Calculated properties

1. Ag$_{5}$Au$_{6}$Sn in Immm, 119Sn Mössbauer effect: DFT (r2SCAN) Sn isomer shift relative to CaSnO$_{3}$ or SnO$_{2}$ 2.11 mm/s, quadrupole splitting ΔE$_{Q}$ of Sn -0.11 mm/s
2. Ag$_{4}$Sn$_{3}$Te$_{8}$ in R$\bar{3}$m, 119Sn Mössbauer effect: r²SCAN+rVV10 Sn isomer shift relative to CaSnO$_{3}$ or SnO$_{2}$ 2.06 mm/s, quadrupole splitting ΔE$_{Q}$ of Sn -0.24 mm/s, electric field gradient V$_{zz}$ at Sn 2.77 ×10²¹ V/m², EFG asymmetry parameter η at the Sn site 0.46
3. La3AuSnS7 in P63, 119Sn Mössbauer spectrum: DFT (r2SCAN) Sn isomer shift relative to CaSnO$_{3}$ or SnO$_{2}$ 1.33 mm/s, quadrupole splitting ΔE$_{Q}$ of Sn 0.32 mm/s, electric field gradient V$_{zz}$ at Sn -3.91 ×10²¹ V/m², EFG asymmetry parameter η at the Sn site 0.00
4. Mg14NiSn in P-6m2, 119Sn Mössbauer spectrum: DFT (r2SCAN) Sn isomer shift relative to CaSnO$_{3}$ or SnO$_{2}$ 2.21 mm/s, quadrupole splitting ΔE$_{Q}$ of Sn -0.12 mm/s
5. CoGaSn in I4/mmm, 119Sn Mössbauer effect: DFT (r2SCAN) Sn isomer shift relative to CaSnO$_{3}$ or SnO$_{2}$ 1.95 mm/s, quadrupole splitting ΔE$_{Q}$ of Sn 0.90 mm/s, electric field gradient V$_{zz}$ at Sn -10.9 ×10²¹ V/m², EFG asymmetry parameter η at the Sn site 0.00
6. EuZnSn in Pnma, 119Sn Mössbauer effect: DFT (r2SCAN) Sn isomer shift relative to CaSnO$_{3}$ or SnO$_{2}$ 1.80 mm/s, quadrupole splitting ΔE$_{Q}$ of Sn 0.45 mm/s, electric field gradient V$_{zz}$ at Sn -5.18 ×10²¹ V/m², EFG asymmetry parameter η at the Sn site 0.59
7. InGa$_{4}$Sn in P6/mmm, 119Sn Mössbauer effect: DFT (r2SCAN) Sn isomer shift relative to CaSnO$_{3}$ or SnO$_{2}$ 3.06 mm/s, quadrupole splitting ΔE$_{Q}$ of Sn -0.19 mm/s, electric field gradient V$_{zz}$ at Sn 2.27 ×10²¹ V/m², EFG asymmetry parameter η at the Sn site 0.00
8. Al$_{4}$SnTe$_{7}$ in Pmn2$_{1}$, 119Sn Mössbauer effect: r²SCAN+rVV10 Sn isomer shift relative to CaSnO$_{3}$ or SnO$_{2}$ 3.35 mm/s, quadrupole splitting ΔE$_{Q}$ of Sn 1.01 mm/s, electric field gradient V$_{zz}$ at Sn -11.0 ×10²¹ V/m², EFG asymmetry parameter η at the Sn site 0.80
9. In$_{4}$SnSe$_{7}$ in Pmn2$_{1}$, 119Sn Mössbauer effect: r²SCAN+rVV10 Sn isomer shift relative to CaSnO$_{3}$ or SnO$_{2}$ 3.39 mm/s, quadrupole splitting ΔE$_{Q}$ of Sn 1.19 mm/s, electric field gradient V$_{zz}$ at Sn -13.8 ×10²¹ V/m², EFG asymmetry parameter η at the Sn site 0.48
10. Mg$_{6}$GaSn in P4/mmm, 119Sn Mössbauer effect: DFT (r2SCAN) Sn isomer shift relative to CaSnO$_{3}$ or SnO$_{2}$ 2.05 mm/s, quadrupole splitting ΔE$_{Q}$ of Sn -0.26 mm/s, electric field gradient V$_{zz}$ at Sn 3.13 ×10²¹ V/m², EFG asymmetry parameter η at the Sn site 0.00
11. CuSnSbSe$_{3}$ in P2$_{1}$/m, 119Sn Mössbauer effect: r²SCAN+rVV10 Sn isomer shift relative to CaSnO$_{3}$ or SnO$_{2}$ 3.68 mm/s, quadrupole splitting ΔE$_{Q}$ of Sn -0.34 mm/s, electric field gradient V$_{zz}$ at Sn 4.09 ×10²¹ V/m², EFG asymmetry parameter η at the Sn site 0.02
12. BaCa$_{2}$Sn in Cmcm, 119Sn Mössbauer effect: DFT (r2SCAN) Sn isomer shift relative to CaSnO$_{3}$ or SnO$_{2}$ 1.83 mm/s, quadrupole splitting ΔE$_{Q}$ of Sn 0.47 mm/s, electric field gradient V$_{zz}$ at Sn -5.61 ×10²¹ V/m², EFG asymmetry parameter η at the Sn site 0.22